DFT results

CaMg9Fe2 (P6/mmm) / DFT-LDA / density of states within about 0.4 eV of the Fermi level 0.727 states/eV per atom / spin polarisation near the Fermi level -38.99 % / largest spin moment on one atom 2.659 μB
cubic AlRu$_2$Mo (Fm-3m, No. 225), In$_\text{Al}$ defect, substitution level 1/8 / DFT (PBE) / density of states within about 0.4 eV of the Fermi level 0.795 states/eV per atom
MnGa2S4, Cu substituting for Mn in a sheet, 1 in 4 / DFT-LDA / density of states within about 0.4 eV of the Fermi level 0.295 states/eV per atom / spin polarisation near the Fermi level 38.22 % / net spin moment of the cell 12.83 μB / largest spin moment on one atom 4.144 μB
cubic palladium silicide (Fm-3m, No. 225), Au$_\text{Pd}$ defect, substitution level 1/16 / DFT (PBE) (remark: doubtful: the average over energy may be far from the value at the Fermi level itself, and can even change the other way) / density of states within about 0.4 eV of the Fermi level 0.479 states/eV per atom
1T-titanium disulfide, S$_\text{Ti}^{0}$ defect, supercell size: 27 atoms / r2SCAN meta-GGA (remark: doubtful: the average over energy may be far from the value at the Fermi level itself, and can even change the other way) / density of states within about 0.4 eV of the Fermi level 0.098 states/eV per atom
orthorhombic VWMo$_2$S$_8$ (Pmm2, No. 25) / PBE+D3(BJ) / density of states within about 0.4 eV of the Fermi level 0.243 states/eV per atom / energy of mixing from W3VS8 and Mo3VS8 in the Pmm2 structure -0.427 meV/atom
orthorhombic Cd$_2$Mg$_2$SeTe$_3$ (Pmmm, No. 47), Cd$_\text{Mg}^{0}$ defect, supercell size: 32 atoms / DFT (PBEsol) / density of states within about 0.4 eV of the Fermi level 0.187 states/eV per atom
CaIn2Si2 (P4mm), La substituting for Ca, 16.7% La / DFT (PBEsol) / density of states within about 0.4 eV of the Fermi level 0.228 states/eV per atom
hcp aluminum (P6$_3$/mmc, No. 194) / DFT (PBEsol) (remark: doubtful) / density of states within about 0.4 eV of the Fermi level 0.448 states/eV per atom
monoclinic Pt$_4$GeSi (C2/m, No. 12), Pt$_\text{Ge}^{0}$ defect, supercell size: 24 atoms / vdW-DF-C09 / density of states within about 0.4 eV of the Fermi level 0.384 states/eV per atom
tetragonal Al$_6$NbTa (P4/mmm, No. 123), Zn$_\text{Al}$ defect (next to 8 Al and 4 Ta), doped with 16.7% zinc / revTPSS / density of states within about 0.4 eV of the Fermi level 0.295 states/eV per atom
Heusler TiRu2Al (Fm-3m), V substituting for Ti, 1 in 8 / vdW-DF-cx (remark: doubtful) / density of states within about 0.4 eV of the Fermi level 0.671 states/eV per atom
trigonal CrNbN$_2$ (P3m1, No. 156) / DFT (PBEsol) / density of states within about 0.4 eV of the Fermi level 0.585 states/eV per atom / spin polarisation near the Fermi level -11.62 % / largest spin moment on one atom 1.142 μB
L12 InAg$_3$, Cd$_\text{In}$ defect, substitution level 1/8 / DFT-LDA / density of states within about 0.4 eV of the Fermi level 0.298 states/eV per atom
NbWTe4 (P-6m2) / WC (remark: doubtful) / density of states within about 0.4 eV of the Fermi level 0.464 states/eV per atom
tetragonal K$_2$NO$_8$I (I-4m2, No. 119) / DFT-LDA (remark: doubtful: the average over energy may be far from the value at the Fermi level itself, and can even change the other way) / density of states within about 0.4 eV of the Fermi level 0.619 states/eV per atom